Calculated properties

[DFT (r2SCAN)] tetragonal GaFe2 (P4/mmm, No. 123): mass density = 8.06 g/cc, energy above the convex hull of competing phases = 28 meV atom⁻¹, cohesive energy per atom = 4.16 eV/atom, density of states at the Fermi energy = 0.55 per eV per atom